Computed values

DFT-r2SCAN run on Cu2AlF6 in Pnnm, No. 58 finished: energy above hull = 90 meV/atom, cohesive energy = 4.40 eV/atom, density = 4.05 g/cm³